Computed values

An O atom (bonded to 1 In and 2 Ga; 2.97 Å from the defect) at an O vacancy (charge 0; the missing O was bonded to 1 In and 2 Zn; nearest metals In at 2.0 Å, Zn at 2.2 Å, Zn at 2.6 Å, Ga at 3.1 Å and Ga at 3.3 Å) in low-density amorphous InGaZnO4 (4.75 g/cm³) was studied in DFT (r2SCAN) (remark: not checked against measurements; a learned potential made the glass; includes a lasting rearrangement of the glass; with the core hole its sign may differ), where its O 1s binding energy shift without final-state effects, relative to the O average in the defect-free film equals -0.03 eV and its initial-state oxygen 1s core-electron binding energy minus that of the same atom without the defect equals 0.14 eV.
An O atom (bonded to 2 In and 1 Ga; 3.55 Å from the defect) at an O vacancy holding two H (charge +2; as one H on metal and a hydroxyl; the missing O was bonded to 4 In; nearest metals In at 2.1 Å, In at 2.2 Å, In at 2.3 Å, In at 2.7 Å and In at 3.6 Å) in amorphous oxide with a metal composition of In:Ga:Zn = 4:1:1 was studied in DFT (r2SCAN) (remark: not checked against measurements; a learned potential made the glass; includes a lasting rearrangement of the glass; without the cell's charged background, about 0.2 eV higher per unit of positive charge; with the core hole its sign may differ), where its O 1s binding energy shift without final-state effects, relative to the O average in the defect-free film equals 0.40 eV and its initial-state oxygen 1s core-electron binding energy minus that of the same atom without the defect equals -0.02 eV.